{"compound": "amorphous gallium-zinc oxide (5:1 Ga:Zn)", "system": "O atom (neighbours Ga at 1.80 Å (which has 4 O), Ga at 1.92 Å (6 O), Zn at 1.95 Å (4 O)), defect-free, quenched sample 7, 1 eV broadening, energy scale calibrated to ZnO's measured peak", "method": "r2SCAN with half a core hole", "remark": "not checked against measurements; a learned potential made the glass", "X-ray absorption cross-section σ at O K-edge peak 1 of 2 [Mb]": 0.85, "σ_peak (O K-edge, 2nd of 2 peaks) [Mb]": 1.27}
{"compound": "amorphous In-Ga-Zn oxide (In:Ga:Zn = 1:3:2)", "system": "O atom (neighbours Ga at 1.86 Å (which has 4 O), Zn at 1.94 Å (4 O), In at 2.14 Å (5 O)), defect-free, quenched sample 5, 1 eV broadening, energy scale calibrated to ZnO's measured peak", "method": "r2SCAN with half a core hole", "remark": "not checked against measurements; a learned potential made the glass", "X-ray absorption cross-section σ at O K-edge peak 1 of 3 [Mb]": 0.99, "σ_peak (O K-edge, 2nd of 3 peaks) [Mb]": 1.16, "σ_peak (O K-edge XAS, peak 3 of 3) [Mb]": 0.47}
{"compound": "amorphous indium gallium zinc oxide with an atomic ratio of In:Ga:Zn = 1:4:1", "system": "O atom (neighbours Ga at 1.81 Å (which has 4 O), Ga at 1.92 Å (5 O), Ga at 1.97 Å (5 O)), defect-free, quenched sample 8, 1 eV broadening, energy scale calibrated to ZnO's measured peak", "method": "r2SCAN with half a core hole", "remark": "not checked against measurements; a learned potential made the glass", "X-ray absorption cross-section σ at O K-edge peak 1 of 3 [Mb]": 1.66, "σ_peak (O K-edge, 2nd of 3 peaks) [Mb]": 0.68, "σ_peak (O K-edge XAS, peak 3 of 3) [Mb]": 0.51}
{"compound": "amorphous InGaZnO4 (cooled at 270 K/ps)", "system": "O atom (of a hydroxyl; neighbours Zn at 2.04 Å (which has 6 O), Zn at 2.06 Å (4 O), In at 2.24 Å (6 O); H at 0.975 Å; 0.98 Å from the defect) at interstitial H (charge +1; as a hydroxyl; nearest metals Zn at 2.4 Å, Zn at 2.5 Å, Ga at 2.6 Å, In at 2.8 Å and Zn at 2.8 Å), 1 eV broadening, energy scale calibrated to ZnO's measured peak", "method": "r2SCAN with a full core hole", "remark": "not checked against measurements; a learned potential made the glass; includes a lasting rearrangement of the glass", "height of the only peak in the O K-edge absorption cross-section [Mb]": 1.55}
{"compound": "amorphous gallium-zinc oxide (1:5 Ga:Zn)", "system": "O atom (neighbours Zn at 1.92 Å (which has 4 O), Zn at 1.94 Å (4 O), Zn at 1.99 Å (4 O), Zn at 2.03 Å (4 O)), defect-free, quenched sample 6, 1 eV broadening, energy scale calibrated to ZnO's measured peak", "method": "r2SCAN with a full core hole", "remark": "not checked against measurements; a learned potential made the glass", "X-ray absorption cross-section σ at O K-edge peak 1 of 3 [Mb]": 0.99, "σ_peak (O K-edge, 2nd of 3 peaks) [Mb]": 1.11, "σ_peak (O K-edge XAS, peak 3 of 3) [Mb]": 0.44}
{"compound": "amorphous indium gallium zinc oxide with an atomic ratio of In:Ga:Zn = 1:3:6", "system": "O atom (neighbours Ga at 1.83 Å (which has 4 O), Zn at 2.03 Å (4 O), In at 2.10 Å (6 O)), defect-free, quenched sample 7, 1 eV broadening, energy scale calibrated to ZnO's measured peak", "method": "r2SCAN with a full core hole", "remark": "not checked against measurements; a learned potential made the glass", "X-ray absorption cross-section σ at O K-edge peak 1 of 3 [Mb]": 1.18, "σ_peak (O K-edge, 2nd of 3 peaks) [Mb]": 1.02, "σ_peak (O K-edge XAS, peak 3 of 3) [Mb]": 0.37}
{"compound": "amorphous In-Ga oxide (In:Ga = 3:1)", "system": "O atom (neighbours Ga at 1.88 Å (which has 4 O), Ga at 1.89 Å (4 O), In at 2.23 Å (6 O)), defect-free, quenched sample 5, 1 eV broadening, energy scale calibrated to ZnO's measured peak", "method": "r2SCAN with a full core hole", "remark": "not checked against measurements; a learned potential made the glass", "height of the only peak in the O K-edge absorption cross-section [Mb]": 1.34}
{"compound": "amorphous indium gallium zinc oxide with an atomic ratio of In:Ga:Zn = 3:1:2", "system": "O atom (neighbours Zn at 2.05 Å (which has 4 O), In at 2.08 Å (5 O), In at 2.13 Å (5 O), Zn at 2.21 Å (4 O); 2.48 Å from the defect) at an O vacancy (charge +2; the missing O was bonded to 2 In and 1 Zn; nearest metals Zn at 2.2 Å, In at 2.3 Å, In at 2.4 Å, Zn at 2.7 Å and In at 3.0 Å), 1 eV broadening, energy scale calibrated to ZnO's measured peak", "method": "r2SCAN with half a core hole", "remark": "not checked against measurements; a learned potential made the glass; includes a lasting rearrangement of the glass", "X-ray absorption cross-section σ at O K-edge peak 1 of 3 [Mb]": 1.24, "σ_peak (O K-edge, 2nd of 3 peaks) [Mb]": 0.92, "σ_peak (O K-edge XAS, peak 3 of 3) [Mb]": 0.84}